{"compound": "tetragonal tantalum niobium sulfide TaNbS", "space_group": "P4/nmm", "method": "LDA", "ρ_calc [g/cc]": 10.55, "Fermi-level density of states [per eV per atom]": 0.56}